Pr₁₀Si₆O₂₂(CN)N₃ in P3, no. 143
functional: r2SCAN
density: 5.64 g/cm³

Ba₂Fe₂O₅ in Imma, no. 74
functional: r²SCAN+U
density: 5.85 g/cm³

HoTiSi in P4/nmm, no. 129
functional: PBE
density: 6.55 g/cm³
energy above competing phases: -2 meV/atom
states at Fermi level: 0.90 per eV per atom

Mg2NiMn3O8 in C2/m
functional: r2SCAN
density: 4.54 g/cm³
cohesive energy: 5.10 eV/atom

MnReO₄ in P1̄, no. 2
functional: r²SCAN+U
density: 7.50 g/cm³

Li₂MnAgP₂ in P4/nmm, no. 129
functional: r2SCAN
density: 3.88 g/cm³
energy above competing phases: 112 meV/atom
cohesive energy: 3.14 eV/atom
states at Fermi level: 0.32 per eV per atom

Li₄MnFe₃O₈ in P1̄, no. 2
functional: r²SCAN+U
density: 4.34 g/cm³
energy above competing phases: 27 meV/atom

BaReF₆ in R3̄m, no. 166
functional: r2SCAN
density: 6.09 g/cm³
cohesive energy: 4.97 eV/atom

RbCo2F6 in F-43m
functional: HSE06
density: 4.11 g/cm³

ZrPdGe in P-62m
functional: r2SCAN
density: 8.69 g/cm³
energy above competing phases: 38 meV/atom
cohesive energy: 5.47 eV/atom
states at Fermi level: 0.25 per eV per atom

CoMn₂O₄ in Imma, no. 74
functional: r²SCAN+U+rVV10
density: 5.17 g/cm³
energy above competing phases: 42 meV/atom

CeMg₈Al in C2/m, no. 12
functional: PBE
density: 2.59 g/cm³
energy above competing phases: 43 meV/atom
cohesive energy: 2.01 eV/atom
states at Fermi level: 0.96 per eV per atom

Th₄C₃ in Pm3̄m, no. 221
functional: r2SCAN
density: 10.64 g/cm³
energy above competing phases: 66 meV/atom
cohesive energy: 6.97 eV/atom
states at Fermi level: 0.64 per eV per atom

U₂AsP in R3̄m, no. 166
functional: r²SCAN+rVV10
density: 10.16 g/cm³
energy above competing phases: 2 meV/atom
cohesive energy: 5.87 eV/atom
states at Fermi level: 0.61 per eV per atom

K₂SnTe₅ in I4/mcm, no. 140
functional: r2SCAN
density: 4.16 g/cm³
energy above competing phases: 102 meV/atom
cohesive energy: 2.58 eV/atom
measured: K2SnTe5 (tetragonal, I4/mcm): density 5.02 g/cm³ (X-ray density)

CrTiCl₈ in F4̄3m, no. 216
functional: PBE
density: 1.44 g/cm³
energy above competing phases: 1 meV/atom
cohesive energy: 3.40 eV/atom